We ran ωB97M-V//r2SCAN+rVV10 on tricarbonyl(1,3-cyclohexadiene)ruthenium adsorbed on a full inhibitor layer of trimethoxy(propyl)silane (bound by Si(nPr)(OMe)3 + H* → SiC5H13O2* + CH4O; 2.8 per nm²), less one molecule per cell, on amorphous SiO2 with 4.1 OH per nm² (1.45 nm² cell) (remark: not checked against measurements; one patch of a glass that a learned potential made; the slab has a lower form) and found that its molecular adsorption energy (negative if bound) is -0.77 eV.
When the etch step HCl(g) → Cl (on 1 Zr) + H (on 1 O) (HCl splitting its H-Cl bond, starting over Zr and O) on hydroxylated monoclinic ZrO2(-111), with 4.5 bridging OH per nm² (simulation box with 1.33 nm² in-plane area) is calculated with rev-vdW-DF2//r2SCAN+rVV10 (remark: not checked against measurements), the reaction energy (from the separated reactants to the product) is -1.37 eV.
When a Zn atom (bonded to 4 O and 1 H; to 4 O without the defect; 1.68 Å from the defect) at interstitial H (charge -1; as H on metal; nearest metals Zn at 1.7 Å, Zn at 1.7 Å, Ga at 2.5 Å, Zn at 3.0 Å and Ga at 3.2 Å) in a-InGaZnO (In:Ga:Zn = 1:1:2) is calculated with DFT-r2SCAN (remark: such values missed their lab check; a learned potential made the glass; usually not the lowest form at this charge), the quadrupole coupling C_Q of ⁶⁷Zn is 23.1 MHz and the field-gradient asymmetry η is 0.28.
We ran PBEsol on HSE06 geometries on Cr on Ga's site in wurtzite GaN (P63mc) (charge 0, spin 3/2, about C1 symmetry, nucleus: Cr with 4 N at 1.95 to 1.99 Å, part of the defect and with the most spin) (remark: not checked against measurements) and found that its quadrupole coupling eQVzz/h of ⁵³Cr is -23.2 MHz.